## CsFeInF6 (C2)
r²SCAN+U results
formation energy per atom: -2.79 eV per atom

## CdH<sub>2</sub>SBr<sub>2</sub> (Cmc2<sub>1</sub>)
r²SCAN+rVV10 results
mean atoms-in-molecules (AIM) basin volume for Cd: 18.5 Å3
mean atoms-in-molecules (AIM) basin volume for H: 5.5 Å3
mean atoms-in-molecules (AIM) basin volume for S: 26.6 Å3
mean atoms-in-molecules (AIM) basin volume for Br: 36.1 Å3

## La2ZnPdO6 (R-3)
DFT-r2SCAN results
modulus of elasticity in shear: 57.5 GPa
E: 155 GPa
Poisson ratio (ν): 0.34
theoretical density: 7.33 g cm⁻³
bulk modulus (K): 164 GPa
universal elastic anisotropy (A<sub>U</sub>): 0.29

## Li<sub>3</sub>AmTe<sub>3</sub> (R-3)
r²SCAN+rVV10 results
closest Li–Te contact distance: 2.76 angstrom
closest Am–Te contact distance: 3.14 angstrom